With r2SCAN meta-GGA, we obtain for SrGa2As2 [P2/m] an average ħω_LO of 24 meV.
With r2SCAN+rVV10 and r2SCAN, we obtain for trigonal Ba3Te2Se [P-3m1] an average ħω_LO of 19 meV.
Calculations on rhombohedral ScSiSe3 [R-3] with r2SCAN+rVV10 and r2SCAN yield an average ħω_LO of 35 meV.
With r2SCAN meta-GGA, we obtain for fersmite (CaNb2O6) an average ħω_LO of 74 meV.
With r2SCAN+rVV10 and r2SCAN, we obtain for orthorhombic Ca2MgSb2 [Cmc2_1] an average ħω_LO of 24 meV.
Calculations on La2SiO4(CN2) [P21/c] with r2SCAN meta-GGA yield an average ħω_LO of 51 meV.
Calculations on orthorhombic ZnIn2O4 [Pnma] with r2SCAN meta-GGA yield an average ħω_LO of 55 meV.
With r2SCAN+rVV10 and r2SCAN, we obtain for monoclinic Sr2ZnBiP [P2_1/m] an average ħω_LO of 21 meV.
Calculations on tetragonal BiTaO4 [I4_1/a] with r2SCAN meta-GGA yield an average ħω_LO of 55 meV.
With r2SCAN meta-GGA, we obtain for tetragonal In2AlP3 [I-4m2] an average ħω_LO of 45 meV.
With r2SCAN meta-GGA, we obtain for cubic BaY2O4 [Fd-3m] an average ħω_LO of 63 meV.
Calculations on cubic RhAsTe [P2_13] with r2SCAN meta-GGA yield an average ħω_LO of 29 meV.
With r2SCAN+rVV10 and r2SCAN, we obtain for orthorhombic CsErZnSe3 [Cmcm] an average ħω_LO of 21 meV.
Calculations on orthorhombic LuSBr [Pmmn] with r2SCAN+rVV10 and r2SCAN yield an average ħω_LO of 29 meV.
Calculations on bixbyite La2O3 with r2SCAN meta-GGA yield an average ħω_LO of 64 meV.
With r2SCAN+rVV10 and r2SCAN, we obtain for InAlSeS2 [Cmc21] an average ħω_LO of 35 meV.
With r2SCAN+rVV10 and r2SCAN, we obtain for monoclinic Hg2AsCl2 [C2/m] an average ħω_LO of 15 meV.
Calculations on orthorhombic La2(CN2)NCl [Cmmm] with r2SCAN meta-GGA yield an average ħω_LO of 48 meV.
With r2SCAN+rVV10 and r2SCAN, we obtain for hexagonal Sr3Ca3As4P2 [P-62m] an average ħω_LO of 29 meV.
Calculations on monoclinic ordered Ga0.75Al0.25N [Pm] with r2SCAN meta-GGA yield an average ħω_LO of 95 meV.
With r2SCAN meta-GGA, we obtain for ScTaO4 [P21/c] an average ħω_LO of 77 meV.
With r2SCAN meta-GGA, we obtain for monoclinic CaMg2Al2N4 [Cm] an average ħω_LO of 62 meV.
With r2SCAN+rVV10 and r2SCAN, we obtain for RbPrS2 [R-3m] an average ħω_LO of 34 meV.
Calculations on triclinic CaAuF5 [P-1] with r2SCAN meta-GGA yield an average ħω_LO of 32 meV.
With r2SCAN meta-GGA, we obtain for trigonal Ca2MgO3 [P-3m1] an average ħω_LO of 74 meV.
Calculations on orthorhombic Cu3PS4 [Pmn2_1] with r2SCAN meta-GGA yield an average ħω_LO of 44 meV.
Calculations on LaZnB5O10 [P21/c] with r2SCAN meta-GGA yield an average ħω_LO of 69 meV.
Calculations on half-Heusler HfRhSb [F-43m] with r2SCAN meta-GGA yield an average ħω_LO of 29 meV.
Calculations on monoclinic SrYAgS3 [P2_1/m] with r2SCAN meta-GGA yield an average ħω_LO of 34 meV.
With r2SCAN+rVV10 and r2SCAN, we obtain for rhombohedral ZnAlSbTe [R3m] an average ħω_LO of 29 meV.
With r2SCAN meta-GGA, we obtain for cubic Ag3Sn2Si3P6 [I-43m] an average ħω_LO of 20 meV.
Calculations on tetragonal Cu2MgSiSe4 [I-42m] with r2SCAN meta-GGA yield an average ħω_LO of 37 meV.